compound & space group & case & functional & full width at half maximum of the emission band at room temperature for electron capture at charge 0 [eV] \\
\hline
monoclinic KTaS$_{5}$ & P2$_{1}$/c & phosphorus dopant on a sulfur site (P$_{\mathrm{S}}$), Wyckoff 4e, x = 0.45, y = 0.08, z = 0.05 & r2SCAN with HSE06 band edges & 0.46 \\